* Ir(acac) + HCl → IrH(acac)Cl (oxidative addition, gas phase), acac: acetylacetonate: ωB97X-D3(BJ) q(Ir) (Hirshfeld, product) 0.29 e